According to GGA-PBE, L10 PdFe (P4/mmm) has a mean atomic volume of 13.8 A^3/atom.
According to PW91, Pb<sub>3</sub>Se<sub>2</sub>Te (P-3m1) (under biaxial strain of -0.75% in the (0001) plane) has a mean atomic volume of 31.4 A^3/atom.
At the mBJ level, Sr<sub>2</sub>SnS<sub>4</sub> (Ama2) shows a theoretical direct gap E<sub>g</sub>,dir of 3.474 eV.
At the MACE-MPA-0 (machine-learned potential) level, GeSb<sub>2</sub>O<sub>6</sub> (P-31m) shows an E<sub>form</sub> of -1.46 eV/atom.